Fe5Sn (space group P-3m1, #164), (10-10) surface plane, 10.6 Å thick layer; LDA (remark: doubtful: it includes the strain energy of another functional's geometry); specific surface energy 2.9 J/m^2
AlSi2Zr2 (space group C2/c, #15), (010) surface plane, 10.4 Å thick layer; PBEsol; specific surface energy 1.8 J/m^2
ScSe2Y (space group R3m, #160), (11-20) surface plane, 9.6 Å thick layer; PET-OMat-S (machine-learned potential); specific surface energy 0.8 J/m^2
Al3Cu7 (space group C2/m, #12), (100) surface plane, 12.8 Å thick layer; SevenNet-l3i5 (machine-learned potential); specific surface energy 1.7 J/m^2
CuNi2Ti (space group P4/mmm, #123), (110) surface plane, 4.3 Å thick layer; vdW-DF3-opt1 (remark: doubtful: it includes the strain energy of another functional's geometry); specific surface energy 1.9 J/m^2
ordered CoGa0.75Al0.25 (space group P4/mmm, #123), (110) surface plane, 8.0 Å thick layer; PBEsol; specific surface energy 1.9 J/m^2
Fe4ZnGa (space group C2/m), (010) surface, 4.0 Å film; r2SCAN; specific surface energy 2.0 J/m^2
CuHfTi (space group I4mm, #107), (110) surface plane, 4.3 Å thick layer; HSE06 (remark: doubtful: it includes the strain energy of another functional's geometry); specific surface energy 2.0 J/m^2
Al3Ca3NiSi2 (space group P-62m, #189), (10-10) surface plane, 5.9 Å thick layer; HISS (remark: doubtful: it includes the strain energy of another functional's geometry); specific surface energy 1.3 J/m^2
ordered PbS0.2Se0.4Te0.4 (space group Immm, #71), (001) surface plane, 11.0 Å thick layer; PET-OMat-S (machine-learned potential); specific surface energy 0.5 J/m^2
LaZn5Ga2 (space group Immm), (100) surface, 10.1 Å film; HSE12s (remark: doubtful: it includes the strain energy of another functional's geometry); specific surface energy 1.0 J/m^2
CuKTe (space group P-6m2, #187), (11-20) surface plane, 6.6 Å thick layer; LDA (remark: doubtful: it includes the strain energy of another functional's geometry); specific surface energy 0.4 J/m^2